Simulation summary

harmonic transition-state theory on r²SCAN+rVV10//rev-vdW-DF2 run on the reaction AlI3* → AlI2* + I* on Al-terminated Al3Ta(110) precovered with 17.2 Al per nm², 1.4 nm² cell (remark: the same calculation in rev-vdW-DF2 missed its lab check on clean surfaces' barriers; may be too fast, as any rise to the separated fragments isn't counted) finished: log10 of the forward rate constant in s⁻¹ (200 °C) = 12.4, log10 of the forward rate constant in s⁻¹ (300 °C) = 12.4, log10 of the forward rate constant in s⁻¹ (400 °C) = 12.4, log10 of the reaction probability per collision from the gas (300 °C) = 0.0
r²SCAN with HSE06 band edges run on YAG (YAG), Ag atom occupying an Al lattice site, at the 16a Wyckoff position with 6 O nearest neighbours, average distance 1.92 Å (remark: less sure for a partly filled d or f shell; the host's gap may be too narrow) finished: transition level above valence band (-1/-2) = 3.79 eV, transition level below conduction band (-1/-2) = 2.46 eV
DFT (r2SCAN) run on amorphous oxide of In and Ga in the atomic ratio 1:2, In atom (bonded to 6 O; 2.46 Å from the defect) (the higher in shift of 2 such) at interstitial H (charge +1; as a hydroxyl; nearest metals In at 2.5 Å, In at 2.5 Å, In at 2.7 Å, Ga at 2.7 Å and Ga at 2.7 Å) (remark: not checked against measurements; a learned potential made the glass; without the cell's charged background, about 0.2 eV higher per unit of positive charge; with the core hole its sign may differ) finished: initial-state In 1s binding-energy shift (relative to its element's mean in the defect-free film) = 0.43 eV, initial-state In 1s binding-energy shift (relative to the same atom without the defect) = 0.10 eV
r²SCAN-D4//rev-vdW-DF2 run on solid Al(C9H15N2)2(Me) (C9H15N2 has SMILES CC(C)(C)NCc1ccc[n-]1), P21/c phase, molecular solid, 8 formula units in each primitive cell (remark: the same calculation in rev-vdW-DF2 missed its lab check on differences between like compounds) finished: static sublimation energy (no vibrations) = 124.6 kJ/mol, sublimation enthalpy at 298 K (estimated as the static energy minus 2RT) = 119.6 kJ/mol, D4 dispersion part of the static sublimation energy = 80.1 kJ/mol